- Ba2TiPbO6 [No. 225], In on the Pb site, 1 out of 4: PBEsol lattice constant a 8.251 Å, mean distance from the doped site to its 6 nearest neighbours 2.174 Å, change in volume per atom -0.202 %